* rock-salt magnesium selenide: DFT-PBEsol Voigt–Reuss–Hill shear modulus 44.38 GPa, Young's modulus (Voigt–Reuss–Hill average) 108.5 GPa, single-crystal elastic constant C11 127.3 GPa, single-crystal elastic constant C12 33.96 GPa, single-crystal elastic constant C44 42.92 GPa
* RbYS$_{2}$ [R$\bar{3}$m, No. 166]: DFT-PBEsol compression modulus 47 GPa